At the rev-vdW-DF2 level, the reaction HfCp2N* + H* → HfCpN* + CpH* on Hf/N-terminated HfN(100) (remark: the saddle is only one stage's, and another may be higher; the barrier may be far too high, as the path may not begin at the reactant's lowest pose; DFT didn't follow the whole path) shows a Hf-C distance in the transition state (breaking bond) of 3.13 Å, a C-H distance in the transition state (forming bond) of 1.11 Å, a magnitude of the transition state's imaginary frequency (rigid slab) of 115 cm-1, a net Bader charge on the adsorbate in the transition state of -1.02 e and a zero-point correction to the forward barrier of 0.15 eV.
According to rev-vdW-DF2, the reaction Hf(N(CH3)2)(Cp)* → Hf(N(CH3)2)* + (Cp)* on Si-terminated HfSi(210) (axes b < c < a) (remark: the saddle has no imaginary mode on a rigid slab; a much lower path may exist) has a Hf-C distance in the transition state (breaking bond) of 3.52 Å, a net Bader charge on the adsorbate in the transition state of -0.21 e and a zero-point correction to the forward barrier of -0.02 eV.